DFT results

Sr2Sc2Bi2S (strontium scandium bismuth sulfide) (space group I4/mmm)
functional: r2SCAN+rVV10
mean Bader basin volume (Sr): 22.3 Å³
mean Bader basin volume (Sc): 13.1 Å³
mean Bader basin volume (Bi): 54.2 Å³
mean Bader basin volume (S): 25.3 Å³

CrV3O8 (chromium vanadium oxide) (space group Cm)
functional: r2SCAN+U
mean Bader basin volume (Cr): 7.5 Å³
mean Bader basin volume (V): 7.0 Å³
mean Bader basin volume (O): 13.2 Å³

Cs3Cr2O8H (space group C2/m)
functional: r2SCAN
mean Bader basin volume (Cs): 34.6 Å³
mean Bader basin volume (Cr): 7.3 Å³
mean Bader basin volume (O): 18.1 Å³
mean Bader basin volume (H): 1.2 Å³

SnCl4·2H2O (space group Pbcn)
functional: r2SCAN+rVV10
mean Bader basin volume (Sn): 11.7 Å³
mean Bader basin volume (O): 17.5 Å³
mean Bader basin volume (H): 2.0 Å³
mean Bader basin volume (Cl): 31.1 Å³

intermetallic Pd3Pt4In (space group C2/m)
functional: r2SCAN
mean Bader basin volume (Pd): 14.5 Å³
mean Bader basin volume (Pt): 17.1 Å³
mean Bader basin volume (In): 13.0 Å³

KAg2PuCl6 (potassium silver plutonium chloride) (space group R-3)
functional: r2SCAN+U
mean Bader basin volume (K): 21.2 Å³
mean Bader basin volume (Ag): 20.4 Å³
mean Bader basin volume (Pu): 20.6 Å³
mean Bader basin volume (Cl): 32.8 Å³

Y2(SO4)3 (space group Pbcn)
functional: r2SCAN
mean Bader basin volume (Y): 12.7 Å³
mean Bader basin volume (S): 3.4 Å³
mean Bader basin volume (O): 17.8 Å³

C20H12N4S2Se2 (space group P2_1/c)
functional: r2SCAN+rVV10
mean Bader basin volume (C): 9.4 Å³
mean Bader basin volume (H): 6.4 Å³
mean Bader basin volume (N): 16.1 Å³
mean Bader basin volume (Se): 27.5 Å³
mean Bader basin volume (S): 25.8 Å³

WMnP (tungsten manganese phosphide) (space group P2_1/m)
functional: r2SCAN
mean Bader basin volume (W): 14.0 Å³
mean Bader basin volume (Mn): 9.6 Å³
mean Bader basin volume (P): 14.1 Å³

Ag3Bi4S8 (silver bismuth sulfide) (space group C2/m)
functional: r2SCAN
mean Bader basin volume (Ag): 18.9 Å³
mean Bader basin volume (Bi): 21.2 Å³
mean Bader basin volume (S): 26.0 Å³

intermetallic CaNiRu (space group Imma)
functional: r2SCAN
mean Bader basin volume (Ca): 12.5 Å³
mean Bader basin volume (Ni): 16.3 Å³
mean Bader basin volume (Ru): 20.8 Å³

UMn2Ge2 (uranium manganese germanide) (space group I4/mmm)
functional: r2SCAN
mean Bader basin volume (U): 22.2 Å³
mean Bader basin volume (Mn): 13.7 Å³
mean Bader basin volume (Ge): 20.8 Å³

NdSm4N5 (neodymium samarium nitride) (space group I4)
functional: r2SCAN
mean Bader basin volume (Nd): 17.3 Å³
mean Bader basin volume (Sm): 16.4 Å³
mean Bader basin volume (N): 16.1 Å³

RuOBrCl (space group Imm2)
functional: r2SCAN+rVV10
mean Bader basin volume (Ru): 12.5 Å³
mean Bader basin volume (O): 12.5 Å³
mean Bader basin volume (Br): 27.9 Å³
mean Bader basin volume (Cl): 24.6 Å³

TbVO4 (terbium vanadium oxide) (space group I4_1/amd)
functional: r2SCAN
mean Bader basin volume (Tb): 13.3 Å³
mean Bader basin volume (V): 7.4 Å³
mean Bader basin volume (O): 15.0 Å³

C10H12S3 (space group C2/m)
functional: r2SCAN+rVV10
mean Bader basin volume (C): 9.3 Å³
mean Bader basin volume (H): 6.7 Å³
mean Bader basin volume (S): 25.3 Å³

BiCoRhO6 (space group P312)
functional: r2SCAN+U
mean Bader basin volume (Bi): 15.2 Å³
mean Bader basin volume (Co): 6.9 Å³
mean Bader basin volume (Rh): 10.2 Å³
mean Bader basin volume (O): 11.5 Å³

InSbO4 (space group I4_1md)
functional: r2SCAN
mean Bader basin volume (In): 11.4 Å³
mean Bader basin volume (Sb): 9.3 Å³
mean Bader basin volume (O): 13.2 Å³

CsMnAs (cesium manganese arsenide) (space group P4/nmm)
functional: r2SCAN+rVV10
mean Bader basin volume (Cs): 36.7 Å³
mean Bader basin volume (Mn): 14.8 Å³
mean Bader basin volume (As): 33.1 Å³

intermetallic Y2PtAg (space group Pmc2_1)
functional: r2SCAN
mean Bader basin volume (Y): 16.4 Å³
mean Bader basin volume (Pt): 32.0 Å³
mean Bader basin volume (Ag): 27.9 Å³

CsPmSnS3 (cesium promethium tin sulfide) (space group P2_1/m)
functional: r2SCAN+rVV10
mean Bader basin volume (Cs): 38.4 Å³
mean Bader basin volume (Pm): 18.5 Å³
mean Bader basin volume (Sn): 24.3 Å³
mean Bader basin volume (S): 35.0 Å³

ferroelectric LiNbO3 (space group R3c)
functional: r2SCAN
mean Bader basin volume (Li): 3.0 Å³
mean Bader basin volume (Nb): 9.1 Å³
mean Bader basin volume (O): 13.6 Å³

C18H8B2N4S4 (space group P-1)
functional: r2SCAN+rVV10
mean Bader basin volume (C): 10.0 Å³
mean Bader basin volume (H): 6.4 Å³
mean Bader basin volume (B): 7.3 Å³
mean Bader basin volume (N): 21.6 Å³
mean Bader basin volume (S): 28.2 Å³

Co3Al2Si3 (cobalt aluminum silicide) (space group P-1)
functional: r2SCAN
mean Bader basin volume (Co): 14.9 Å³
mean Bader basin volume (Al): 5.7 Å³
mean Bader basin volume (Si): 13.4 Å³

Sc3IrGa3Si2 (space group P-62m)
functional: r2SCAN
mean Bader basin volume (Sc): 11.3 Å³
mean Bader basin volume (Ir): 24.1 Å³
mean Bader basin volume (Ga): 15.5 Å³
mean Bader basin volume (Si): 23.7 Å³

intermetallic LaY2Ag (space group P4/mmm)
functional: r2SCAN
mean Bader basin volume (La): 37.2 Å³
mean Bader basin volume (Y): 23.4 Å³
mean Bader basin volume (Ag): 33.5 Å³

intermetallic BaSrMgRh (space group R3m)
functional: r2SCAN+rVV10
mean Bader basin volume (Ba): 44.2 Å³
mean Bader basin volume (Sr): 37.4 Å³
mean Bader basin volume (Mg): 13.3 Å³
mean Bader basin volume (Rh): 50.3 Å³

Zn4TeSe3 (space group R3m)
functional: r2SCAN+rVV10
mean Bader basin volume (Zn): 15.1 Å³
mean Bader basin volume (Te): 36.4 Å³
mean Bader basin volume (Se): 31.2 Å³

intermetallic Ca2Pt (space group Fm-3m)
functional: r2SCAN
mean Bader basin volume (Ca): 16.4 Å³
mean Bader basin volume (Pt): 50.6 Å³

C19H16O (space group Cc)
functional: r2SCAN+rVV10
mean Bader basin volume (C): 10.7 Å³
mean Bader basin volume (H): 6.5 Å³
mean Bader basin volume (O): 19.2 Å³

W4Cr2Al3C3 (tungsten chromium aluminum carbide) (space group C2/c)
functional: r2SCAN
mean Bader basin volume (W): 17.0 Å³
mean Bader basin volume (Cr): 11.0 Å³
mean Bader basin volume (Al): 11.8 Å³
mean Bader basin volume (C): 9.3 Å³

La6P2Te3S (space group C2/m)
functional: r2SCAN+rVV10
mean Bader basin volume (La): 23.6 Å³
mean Bader basin volume (P): 32.6 Å³
mean Bader basin volume (Te): 41.6 Å³
mean Bader basin volume (S): 29.6 Å³